According to DFT (r2SCAN), PtPd2Ga (space group P4/mmm) has a density of states within about 0.2 eV of the Fermi level of 0.833 states/eV per atom, a mean Fermi velocity of 3.477 10⁵ m/s, a shear modulus (Hill average) of 57.45 GPa, a Young's modulus (Hill average) of 157.2 GPa, an elastic constant C11 of 244.5 GPa and an elastic constant C12 of 174.0 GPa.

At the optB88-vdW level, AgPd2Zn (space group P4/mmm) (started as P4/mmm) shows a density of states within about 0.2 eV of the Fermi level of 0.250 states/eV per atom, a shear modulus (Hill average) of 40.02 GPa, a Young's modulus (Hill average) of 108.9 GPa, an energy relative to the Fm-3m structure of -51.68 meV/atom, a Poisson's ratio (Hill average) of 0.361 and a longitudinal speed of sound in a polycrystal of 4.231 km/s.

According to DFT-PBEsol, A15 V3Co (-2% biaxial strain parallel to (110)) has a density of states within about 0.2 eV of the Fermi level of 0.776 states/eV per atom, an energy relative to the unstrained cell of 13.07 meV/atom and a mean in-plane stress, positive in tension of -8.875 GPa.

At the r²SCAN+SOC level, ScBiS2 (space group C2/c) shows a density of states within about 0.2 eV of the Fermi level of 0.146 states/eV per atom.